DFT results

Within HSE06+D3, C2H7NS [Cc] (at 3 GPa) is found to have a computed bandgap of 5.13 eV.

Within DFT-PBEsol, AgAl2Te4 [P-42m] is found to have a c33 of 46.54 GPa, a c44 of 15.44 GPa, a Poisson's ratio (Hill) of 0.340, an isotropic aggregate VP of 3.055 km s⁻¹, a speed of sound (shear waves, polycrystal) of 1.505 km s⁻¹ and a Debye temperature ΘD from the average sound velocity of 161.0 K.

Within DFT-HSE06, Fe3PtO [Pm-3m] (spins parallel) is found to have a maximum spin magnetic moment on a single atom of 3.277 Bohr magnetons.

Within DFT-PBEsol, MgPbSSe [R3m, rhombohedral] (remark: without LO-TO splitting) is found to have a highest Γ-point phonon frequency of 231 cm-1.

Ba5Se2I6 [C2/m] was studied in r2SCAN+rVV10 (remark: doubtful), where its hole effective mass (harmonic mean over directions) equals 3.195 mₑ.

FeCo₂Ni [P4/mmm, tetragonal] was studied in EAM (force field), where its Hill shear modulus equals 57.12 GPa, its Young's modulus (Voigt–Reuss–Hill average) equals 153.2 GPa, its c11 equals 191.9 GPa, its c12 equals 144.8 GPa, its c13 equals 146.6 GPa and its c33 equals 190.1 GPa.

Within r2SCAN+rVV10, FePSe₄ [C2/m, monoclinic] is found to have a crystallographic density Dx of 5.464 g/cm^3, a mean nearest-neighbor separation of 2.396 Å, an a of 11.96 Å, a unit-cell edge length b of 3.427 Å, a c-axis length of 6.061 Å and a cell angle beta (conventional cell) of 99.65 °.

Bi₄SeSTe₄ [C2/m, monoclinic] (ordered, space group C2/m, 100% unlike pairs) was studied in r2SCAN+D3(BJ), where its mean atomic volume equals 32.6 Å^3/atom.

CsRbAgAs [P2₁/m, monoclinic] (fixed CsRbAgSb cell) was studied in rSCAN (remark: doubtful), where its hole effective mass (harmonic mean over directions) equals 2.108 mₑ.

Within r2SCAN+SOC, Be₂Zn₃S₃Te₂ [R3m, rhombohedral] is found to have a hole effective mass (harmonic mean over directions) of 0.288 mₑ.

MoCo₃SiGe₃ [P1, triclinic] (at a pressure of 5 GPa) was studied in BEEF-vdW, where its mean atomic volume equals 12.9 Å^3/atom.

Within rev-vdW-DF2, PdN2F14 [I4/m] (+3% biaxial strain in the (001) plane) is found to have an energy difference ΔE with respect to the unstrained lattice of 1.302 meV atom⁻¹ and an average in-plane stress (tensile positive) of 0.592 GPa.

PdH2 [Fm-3m] was studied in HISS, where its Hill shear modulus equals 15.30 GPa, its Young's modulus (Voigt–Reuss–Hill average) equals 44.58 GPa, its Poisson's ratio (Hill) equals 0.457, its isotropic aggregate VP equals 4.791 km s⁻¹, its speed of sound (shear waves, polycrystal) equals 1.349 km s⁻¹ and its Debye temperature ΘD from the average sound velocity equals 237.9 K.

Within PET-OMat-S (machine-learned potential), Zr₃Cr₂C₂N₃ [I4mm, tetragonal] is found to have a ΔHf of -0.87 eV atom⁻¹.

NiB₄ [R-3m, rhombohedral] (biaxial ε∥ = -0.8%, (0001) plane) was studied in DFT-HSE06, where its mean atomic volume equals 7.1 Å^3/atom.

Y5NiSe4 [I4/m] was studied in DFT-PBEsol, where its mean atomic volume equals 22.8 Å^3/atom.

Within OFR2, Pt₂Li₃ [I4/mmm, tetragonal] is found to have a ΔHf of -0.45 eV atom⁻¹.

Zr2ZnAl [Pmmm] was studied in DFT-PBEsol, where its speed of sound (shear waves, polycrystal) equals 2.672 km s⁻¹ and its Debye temperature ΘD from the average sound velocity equals 338.4 K.

Within vdW-DF, Hg₃Mn₃Se₂Te₄ [P3m1, trigonal] (remark: doubtful: it includes the strain energy of another functional's geometry) is found to have a ΔHf of -0.16 eV atom⁻¹.

Au2SnSb [P4/mmm] was studied in SevenNet-l3i5 (machine-learned potential), where its Hill shear modulus equals 12.12 GPa, its Young's modulus (Voigt–Reuss–Hill average) equals 34.49 GPa, its c11 equals 89.99 GPa, its c12 equals 76.05 GPa, its c13 equals 57.71 GPa and its c33 equals 110.0 GPa.

Nb₆CuAsP [P-6, hexagonal] (biaxial ε∥ = +2.4%, (0001) plane) was studied in r2SCAN+SOC, where its mean atomic volume equals 16.9 Å^3/atom.

Ta₈N [P4₂/mnm, tetragonal] was studied in PET-OMat-S (machine-learned potential), where its c44 equals 74.59 GPa, its Poisson's ratio (Hill) equals 0.351, its isotropic aggregate VP equals 4.325 km s⁻¹, its speed of sound (shear waves, polycrystal) equals 2.073 km s⁻¹ and its Debye temperature ΘD from the average sound velocity equals 270.8 K.

In₃B₃N₄As₂ [Amm2, orthorhombic] (fixed Ga₃B₃N₄As₂ cell) was studied in rev-vdW-DF2, where its index of refraction n for 193 nm light equals 1.716 and its Im(ñ) at 193 nm equals 2.095.

Within PBEsol+DMFT, Pd₂Se₃ [R-3m, rhombohedral] (at a pressure of 3 GPa) is found to have a max. long-lived d moment (PM state) of 0.041 Bohr magnetons, a maximum instantaneous local moment of a d shell of 0.914 Bohr magnetons and a quasi-particle mass in units of the bare band mass of 1.057.